Simulation summary

W2C [P-31m] by r2SCAN => highest phonon frequency 740 cm-1, mean phonon frequency 312 cm-1, Debye temperature of the mean phonon frequency 598 K, widest phonon gap 349 cm-1, zero point energy 58.0 meV/atom, isochoric specific heat at 298 K 0.156 J/(g K); vs observed: W2C (phase not stated): Debye temperature = 330 K